| Crystal | Case | Method | Result |
|---|---|---|---|
| the transition state of the gas-phase protolysis BBr3 + PH3 → BBr2PH2 + HBr | singlet path | ωB97X-D3(BJ) | d(B–Br) of the breaking bond 2.45 Å; Mayer bond order for the B-Br bond being cleaved 0.53; d(H–P) of the breaking bond 1.73 Å; Mayer bond order for the H-P bond being cleaved 0.42; length of the developing boron–phosphorus bond 1.94 Å; Mayer bond order of the developing boron–phosphorus bond 0.99 |
| saddle point for the gas-phase BBr3 + SiH2I2 → BBr2I + SiH2BrI ligand-exchange reaction | on the singlet potential energy surface | ωB97X-D3(BJ) | d(B–Br) of the breaking bond 2.11 Å; Mayer bond order for the B-Br bond being cleaved 0.83; d(Si–I) of the breaking bond 2.74 Å; Mayer bond order for the Si-I bond being cleaved 0.64; length of the developing boron–iodine bond 2.25 Å; Mayer bond order of the developing boron–iodine bond 0.93 |